First-principles data

## methylated amorphous SiO2 (a model of SiOCH), with 2.8 Si-CH3 and 1.4 OH per nm², carrying the product of O-H* + Ru(dmbd)(CO)3 → O-Ru(CO)3(dmbd·H)*, reaction Ru(CO)3(dmbd·H)* + H2 → RuH(CO)3* + dmbd·H2, 1.45 nm² supercell, gas pressure 10 Pa
transition-state theory on r2SCAN+rVV10 results
remark: not checked against measurements; a higher saddle may lie on the way; one patch of a glass that a learned potential made; the slab may have a lower form
log10 of the net rate per site in s⁻¹, ignoring competing reactions (150 °C): -8.3
log10 of the net rate per site in s⁻¹, ignoring competing reactions (250 °C): -5.9
log10 of the net rate per site in s⁻¹, ignoring competing reactions (350 °C): -4.4
log10 of the net rate per site in s⁻¹, ignoring competing reactions (450 °C): -3.2

## a-HfO2 with a surface OH coverage of 6.7 per nm², reaction O-H* + Ru(EtCp)(NC4H4) → O-Ru(EtCp)* + pyrrole (Ru(EtCp)(NC4H4) = (ethylcyclopentadienyl)(pyrrolyl)ruthenium), 1.19 nm² supercell, gas pressure 10 Pa
transition-state theory on HSE06-D3(BJ)//r2SCAN+rVV10 results
remark: r2SCAN+rVV10 missed its lab check on sticking probabilities; one patch of a glass that a learned potential made
log10 of the net rate per site in s⁻¹, ignoring competing reactions (150 °C): -11.6
log10 of the net rate per site in s⁻¹, ignoring competing reactions (250 °C): -6.3
log10 of the net rate per site in s⁻¹, ignoring competing reactions (350 °C): -3.1
log10 of the net rate per site in s⁻¹, ignoring competing reactions (450 °C): -1.6

## Ru(0001) (clean surface), reaction AlCl3 → AlCl2* + Cl* at a full inhibitor layer of aniline (bound by aniline → C6H6N* + ½ H2; 1.9 per nm²), less one molecule per cell,, 1.57 nm² supercell, gas pressure 10 Pa
transition-state theory on r2SCAN+rVV10 results
remark: not checked against measurements; the product can fall back, so it assumes a further step that takes 1 s; with estimated vibrations
log10 of the net rate per site in s⁻¹, ignoring competing reactions (150 °C): 4.2
log10 of the net rate per site in s⁻¹, ignoring competing reactions (250 °C): 3.7
log10 of the net rate per site in s⁻¹, ignoring competing reactions (350 °C): 3.3

## β-Si3N4(0001) surface terminated with 6.0 OH nm⁻² and 6.0 NH nm⁻², reaction O-H* + Mo(C6H6)2 → O-Mo(C6H6)(C6H6·H)*, 1.50 nm² supercell, gas pressure 10 Pa
transition-state theory on optB88-vdW//r2SCAN+rVV10 results
remark: r2SCAN+rVV10 missed its lab check on sticking probabilities; a lower path may exist; a structure isn't fully relaxed; the product can fall back, so it assumes a further step that takes 1 s; the slab has a lower form
log10 of the net rate per site in s⁻¹, ignoring competing reactions (150 °C): -9.8
log10 of the net rate per site in s⁻¹, ignoring competing reactions (250 °C): -10.6
log10 of the net rate per site in s⁻¹, ignoring competing reactions (350 °C): -11.1
log10 of the net rate per site in s⁻¹, ignoring competing reactions (450 °C): -11.4

## W(110) (clean surface), reaction SiMe2(C2H4CF3)(NMe2) → SiMe2(C2H4CF3)* + NMe2* (SiMe2(C2H4CF3)(NMe2) = (dimethylamino)dimethyl(3,3,3-trifluoropropyl)silane), 1.13 nm² supercell, gas pressure 10 Pa
transition-state theory on r2SCAN+rVV10 results
remark: this method missed its lab check on sticking probabilities; a lower path may exist; crowded by its periodic images; the product can fall back, so it assumes a further step that takes 1 s; with estimated vibrations
log10 of the net rate per site in s⁻¹, ignoring competing reactions (150 °C): 4.2
log10 of the net rate per site in s⁻¹, ignoring competing reactions (250 °C): 4.2
log10 of the net rate per site in s⁻¹, ignoring competing reactions (350 °C): 3.5
log10 of the net rate per site in s⁻¹, ignoring competing reactions (450 °C): 0.9